Computed values

| Formula | System | Method | Interatomic distance d_B–N from the defect B, averaged over 3 adjacent N atoms [Å] |
|---|---|---|---|
| alpha-gallium nitride | defect pair of a vacancy on the N sublattice and B incorporated on the Ga sublattice (V_{N}–B_{Ga}), charge +3, Cs symmetry | RPBE at r²SCAN's lattice | 1.520 |